Within B1WC, rhombohedral SrUO₄ is found to have a calculated band gap of 3.49 eV.